First-principles data

formula	case	method	remark	core-level Hf 4f7/2 binding-energy shift (relative to the substrate's own line) [eV]
bare monoclinic-phase HfO2 (-111) substrate	surface Hf atom (bonded to 5 O, and to Cl of the adsorbate; 0.9 Å below the adsorbate-free surface's top heavy atom; one of 2 alike) beside the adsorbed product of the step HfCl3* → HfCl2* + Cl* (earlier: HfCl4 dissociates at its bond to Cl), at a coverage of 0.76/nm²	HSE06 ΔSCF on r²SCAN+rVV10 geometries	its lab check passed, but had no case like this; the product may have lower forms; less sure for a transition metal in a compound	0.13